Computed values

Within MACE-MPA-0 (machine-learned potential), GaAlPSb [P222_1, #17] is found to have an enthalpy of formation of -0.29 eV atom⁻¹. Mg6Zn2Te7Se [Imm2, #44] was studied in r2SCAN, where its enthalpy of formation equals -0.83 eV atom⁻¹. SnZnSe2 [R3m] was studied in LDA, where its enthalpy of formation equals -0.39 eV atom⁻¹. An atomically thin sheet of HfTaTe4 [P2/m, #10] (1-layer slab) was studied in r2SCAN+D3(BJ), where its enthalpy of formation equals -0.55 eV atom⁻¹. As measured, Al2Cu (I4/mcm) has a formation enthalpy of -9.75 kcal/mol (298 K). θ-Al2Cu was studied in PBE, where its enthalpy of formation equals -0.17 eV atom⁻¹. Ba6PbSnO2 [P4/mmm] was studied in LDA, where its enthalpy of formation equals -1.56 eV atom⁻¹. Within SevenNet-l3i5+D3(BJ) (machine-learned potential), YSc4N5 [Immm] is found to have an enthalpy of formation of -2.03 eV atom⁻¹. Mg2SiGeO6 [Cm, #8] was studied in AM05 (remark: doubtful: it includes the strain energy of another functional's geometry), where its enthalpy of formation equals -2.43 eV atom⁻¹. Measurements on SrMg2 (P63/mmc) find a formation enthalpy of -21.3 kJ/mol (Laves phase). Within PBE+D3(BJ), C14 SrMg2 (remark: doubtful: it includes the strain energy of another functional's geometry) is found to have an enthalpy of formation of -0.09 eV atom⁻¹. Ti3Pt3GeSi2 [P-62m, #189] was studied in PBEsol, where its enthalpy of formation equals -0.95 eV atom⁻¹. Within MACE-MPA-0 (machine-learned potential), Ba2GeSi [Amm2, #38] is found to have an enthalpy of formation of -0.50 eV atom⁻¹. Within r2SCAN, YLuGe2O7 [C2] is found to have an enthalpy of formation of -2.86 eV atom⁻¹. C1b MnPtSb was studied in PBEsol (remark: doubtful: it includes the strain energy of another functional's geometry), where its enthalpy of formation equals -0.21 eV atom⁻¹. In the lab, CoSi (P213) shows a formation enthalpy of -24 kcal/mol (FeSi type). Within PW91, B20 CoSi [P213] (remark: doubtful: it includes the strain energy of another functional's geometry) is found to have an enthalpy of formation of -0.59 eV atom⁻¹. Within r2SCAN+rVV10, In2GaAlO6 [R3, #146] is found to have an enthalpy of formation of -2.29 eV atom⁻¹. SrAgCoAs2 [P4/nmm, #129] was studied in PBE, where its enthalpy of formation equals -0.55 eV atom⁻¹. In7As6Sb [I-4m2, #119] was studied in PBE (remark: doubtful: it includes the strain energy of another functional's geometry), where its enthalpy of formation equals -0.21 eV atom⁻¹. BaZrAl4Ge4 [P2/m, #10] was studied in r2SCAN (remark: doubtful: it includes the strain energy of another functional's geometry), where its enthalpy of formation equals -0.27 eV atom⁻¹. Within PBEsol, zinc blende tin monocarbide is found to have an enthalpy of formation of 0.75 eV atom⁻¹. Within PET-OMat-S (machine-learned potential), Hf2GeSi3N8 [Pm, #6] is found to have an enthalpy of formation of -1.03 eV atom⁻¹. In2Ga4As3N3 [Cm] was studied in PBE+D3, where its enthalpy of formation equals -0.14 eV atom⁻¹. Within PBEsol+D3, Ag2AlGaAs2I2 [C2, #5] (remark: doubtful: it includes the strain energy of another functional's geometry) is found to have an enthalpy of formation of -0.22 eV atom⁻¹. Within BLYP, HfPtS2Se2 [Imm2, #44] (remark: doubtful: it includes the strain energy of another functional's geometry) is found to have an enthalpy of formation of -0.83 eV atom⁻¹. Within PBE+D2, tetragonal FeTe [P4/nmm] (remark: doubtful: it includes the strain energy of another functional's geometry) is found to have an enthalpy of formation of 0.01 eV atom⁻¹. Hf5ZrN6 [C2/m, #12] was studied in PBE, where its enthalpy of formation equals -1.76 eV atom⁻¹. rhombohedral perovskite caesium germanium bromide was studied in PBE, where its enthalpy of formation equals -1.23 eV atom⁻¹. Hf2ZrS4Se2 [C2/m, #12] was studied in vdW-DF-C09, where its enthalpy of formation equals -1.70 eV atom⁻¹. CoNiSi4 [R-3m] was studied in r2SCAN, where its enthalpy of formation equals -0.43 eV atom⁻¹. Within PBE, InGaTe5 [I-4, #82] (remark: doubtful: it includes the strain energy of another functional's geometry) is found to have an enthalpy of formation of -0.21 eV atom⁻¹. Al3B4N6P [Imm2, #44] was studied in PBE+D4 (remark: doubtful: it includes the strain energy of another functional's geometry), where its enthalpy of formation equals -0.89 eV atom⁻¹. Nb5Se2S2 [C2/m] was studied in WC (remark: doubtful: it includes the strain energy of another functional's geometry), where its enthalpy of formation equals -0.89 eV atom⁻¹. Within PBEsol, an atomically thin sheet of Mo3Se2STe3 is found to have an enthalpy of formation of -0.51 eV atom⁻¹.